According to PET-MAD-S 1.6 (machine-learned potential), a (010)-oriented orthorhombic Rh6CuAl5 surface (Cmmm) (12.6 Å thick film) has a surface formation energy of 2.31 J/m^2.
According to DFT (PBEsol), a (001)-oriented tetragonal Ir2Ni surface (I4/mmm) (10.8 Å thick film) has a surface formation energy of 3.43 J/m^2.
At the hybrid DFT (HSE06) level, a (10-10)-oriented hexagonal ScCo2 surface (P6_3/mmc) (8.2 Å thick film) (remark: doubtful: it includes the strain energy of another functional's geometry) shows a surface formation energy of 1.58 J/m^2.
At the HSEsol level, a (11-20)-oriented hexagonal MnCuGa surface (P-6m2) (4.1 Å thick film) (remark: doubtful: it includes the strain energy of another functional's geometry) shows a surface formation energy of 1.42 J/m^2.
According to MS-B86bl, a (110)-oriented tetragonal GaSn2Sb surface (I-42d) (6.7 Å thick film) (remark: doubtful: it includes the strain energy of another functional's geometry) has a surface formation energy of 0.49 J/m^2.
According to SevenNet-0 (machine-learned potential), a (010)-oriented orthorhombic V2Ru surface (Cmcm) (12.6 Å thick film) has a surface formation energy of 1.98 J/m^2.
According to DFT (r2SCAN), a (11-20)-oriented hexagonal MgV4GaC2 surface (P-6m2) (7.3 Å thick film) has a surface formation energy of 2.65 J/m^2.
At the PET-MAD-S 1.6 (machine-learned potential) level, a (100)-oriented orthorhombic InGa2As2Sb surface (Imm2) (8.4 Å thick film) shows a surface formation energy of 0.52 J/m^2.
According to MS-PBEl, the (11-20) surface of NiCu3Al6 (P3m1) (8.2 Å film) (remark: doubtful: it includes the strain energy of another functional's geometry) has a surface formation energy of 1.25 J/m^2.
At the DFT (r2SCAN) level, a (100)-oriented tetragonal Na2InGaSe4 surface (I-4) (10.1 Å thick film) shows a surface formation energy of 0.46 J/m^2.
According to DFT-LDA, a (010)-oriented orthorhombic TiCu2 surface (Cmcm) (6.8 Å thick film) (remark: doubtful: it includes the strain energy of another functional's geometry) has a surface formation energy of 1.99 J/m^2.
According to hybrid DFT (HSE06), a (11-20)-oriented trigonal CsYCdBr6 surface (P312) (3.6 Å thick film) has a surface formation energy of 0.12 J/m^2.